DFT results

HSE06 hybrid DFT predicts that tetragonal Fe4Co4Mn in No. 139 (remark: doubtful) has an energy of formation of -0.03 eV/atom.
rVV10 predicts that rhombohedral In2Sr3O4Te2 in No. 166 (remark: without LO-TO splitting) has a top optical phonon of 434 cm-1.